Ni1 O3 Sr2 (space group #71); optPBE-vdW; calculated E_gap 0.00 eV
Al3 Au1 Ni4 (space group #123); HSE06; electronic density of states near the Fermi level (within about 0.2 eV) 0.348 states/eV per atom
H1 Li1 Te1 (space group #11); HSE06; me* 0.31 m0
O4 Rh1 Ta1 (space group #65); PET-OMat-S (machine-learned potential); cell volume per atom 11.4 Å³/atom
tin carbide (SnC) (space group #136); DD-r2SCANH; calculated E_gap 1.96 eV
Ag1 Ca3 Sn2 (space group #123); SevenNet-l3i5 (machine-learned potential) (remark: without LO-TO splitting); maximum zone-center phonon frequency (no LO-TO splitting) 155 cm^-1
ScZrGe2As2 (space group P4mm); MACE-MPA-0 (machine-learned potential); Hill shear modulus 30.65 GPa; aggregate Young's modulus Y (VRH) 81.80 GPa; elastic stiffness constant C11 179.6 GPa; elastic stiffness constant C12 72.69 GPa; elastic stiffness constant C13 35.28 GPa; elastic stiffness constant C33 121.0 GPa
SrPdSb (space group P-6m2), +3% uniaxial strain along [1-100]; r2SCAN; lowest zone-center optical phonon frequency (negative if imaginary) 89.82 cm^-1